Calculated properties

| Crystal | Case | Method | Shortest Se–Cl bond length (central atom to ligand) [Å] | Maximum centre-to-ligand Se–Cl distance [Å] | Smallest Cl–Se–Cl bond angle [°] | Maximum Cl-Se-Cl angle [°] |
|---|---|---|---|---|---|---|
| gaseous SeCl3 | name: selenium trichloride | ωB97X-D3(BJ) | 2.121 | 2.268 | 94 | 146 |